Calculated properties

Calculations on CrKFr₂F₆ (space group No. 225) with r2SCAN+U yield an enthalpy of formation of -3.1 eV per atom.
Calculations on Pd6AuSn (space group C2/m) with r²SCAN yield an enthalpy of formation of -0.3 eV per atom.
Calculations on CuPt₆Ba₂Si (space group No. 166) with r²SCAN yield an enthalpy of formation of -0.7 eV per atom.
Calculations on TiAl₁₀Ba₃O₂₀ (space group No. 12) with r²SCAN yield an enthalpy of formation of -3.3 eV per atom.
Calculations on NZP-type RbZr₂As₃O₁₂ with r²SCAN yield an enthalpy of formation of -2.3 eV per atom.
Calculations on La₅Si₃C (space group No. 193) with r²SCAN yield an enthalpy of formation of -0.6 eV per atom.
Calculations on VNb₂Ge₂ (space group No. 127) with r²SCAN yield an enthalpy of formation of -0.4 eV per atom.
Calculations on In₄ScY₂La (space group No. 166) with r²SCAN yield an enthalpy of formation of -0.6 eV per atom.
With r²SCAN, we obtain for Ir₆WV (space group No. 123) an enthalpy of formation of -0.4 eV per atom.
Calculations on PdZrF6 (space group R-3) with r²SCAN yield an enthalpy of formation of -3.0 eV per atom.
Calculations on Ag₃PtY₂ (space group No. 25) with r²SCAN yield an enthalpy of formation of -0.5 eV per atom.
Calculations on PdTeO3 (space group P21/m) with r2SCAN+rVV10 yield an enthalpy of formation of -0.8 eV per atom.
With r2SCAN+rVV10, we obtain for Cs3YBi2 (space group Ibam) an enthalpy of formation of -0.7 eV per atom.
Calculations on AgLaO₃ (space group No. 167) with r²SCAN yield an enthalpy of formation of -1.9 eV per atom.
With r²SCAN, we obtain for Hf2Ni2Zn3 (space group C2/m) an enthalpy of formation of -0.4 eV per atom.
Calculations on ZrSrCl₆ (space group No. 148) with r2SCAN+rVV10 yield an enthalpy of formation of -2.4 eV per atom.
With r2SCAN+rVV10, we obtain for LaRb₂CsCl₆ (space group No. 146) an enthalpy of formation of -2.5 eV per atom.
Calculations on Ga₄AuAg₃Sr₂ (space group No. 115) with r²SCAN yield an enthalpy of formation of -0.4 eV per atom.
Calculations on Cu₄PdTi (space group No. 216) with r²SCAN yield an enthalpy of formation of -0.2 eV per atom.
With r²SCAN, we obtain for BaLa3Ru (space group Amm2) an enthalpy of formation of -0.2 eV per atom.
With r2SCAN+rVV10, we obtain for Bi₃Ba₇N₂ (space group No. 65) an enthalpy of formation of -1.0 eV per atom.
With r²SCAN, we obtain for TaNi15Cu4 (space group P4/mmm) an enthalpy of formation of 0.0 eV per atom.
Calculations on AuNb₂C (space group No. 194) with r²SCAN yield an enthalpy of formation of -0.5 eV per atom.
With r²SCAN, we obtain for Ru₂LaGeN (space group No. 63) an enthalpy of formation of -0.7 eV per atom.